First-principles data

| crystal | symmetry | system | theory | remark | change in rigid work of separation per C atom relative to the pure crystal [eV] | maximum traction under rigid separation (estimated at the r2SCAN peak-traction opening) [GPa] | estimated change in peak cohesive stress (σ_max − σ_max,pure)/σ_max,pure at the r2SCAN peak-traction opening [%] |
|---|---|---|---|---|---|---|---|
| metallic rhodium (Rh) | Fm-3m | decohesion at a (111) layer of interstitial carbon atoms, Γ_C = 4.0 nm⁻² (1 per 4 primitive 2D cells), cell charge q = 0, cleaved between atomic planes spaced by 2.19 Å | r2SCAN+rVV10 on r2SCAN geometries | not checked against measurements; r2SCAN probably overstates the clean faces' magnetism | -0.39 | 37.1 | 0.1 |